an O vacancy with 2 Al in place of 2 Hf beside it near the interface of amorphous HfO2 on amorphous In2O3 (0.0 Å into the amorphous HfO2 from interface 1) was studied in r2SCAN (remark: one site in one model; the defect moves or rebonds away from this site; a nearby site is lower; a lower state of another sort isn't counted; the same calculation in HSE06 missed its lab check), where its (+2/0) charge transition level above the VBM of amorphous In2O3 equals 0.83 eV.